Computed values

Task: estimate the r²SCAN result for Sc2TiN3 (#139).
Answer: net spin moment 0.00 Bohr magnetons per atom

Task: estimate the PBEsol result for SrNiSi3 (#107).
Answer: density 4.59 g cm⁻³, signed distance to the hull of all other phases (positive above) -30 meV atom⁻¹ and D(E_F) 0.32 per eV per atom

In the lab, the (321) surface of Mo (Im-3m) shows a work function of 4.14 eV ((321) face, relative to emitter average, field emission).
Task: estimate the r²SCAN result for a (3 2 1)-oriented body-centered cubic molybdenum surface.
Answer: work function φ 4.24 eV

Q: What does Boltzmann equation in r2SCAN+U give for BaSr2Y2Cu2PtO10 (#12) (temperature: 300, grain: 20) (remark: without scattering by spins)?
A: The directionally averaged κ_L at 300 K (BTE, r2SCAN+U) is 1.57 W m⁻¹ K⁻¹, the r2SCAN+U BTE phonon thermal conductivity κ_ph in the direction of poorest heat conduction at 300 K is 1.33 W m⁻¹ K⁻¹, the κ_lat anisotropy ratio (max/min) at 300 K from BTE calculations using r2SCAN with a Hubbard U correction is 1.32 and the orientationally averaged lattice contribution to the thermal conductivity for a crystallite size of 20 nm at 300 K (DFT+U, r2SCAN functional) is 1.27 W m⁻¹ K⁻¹.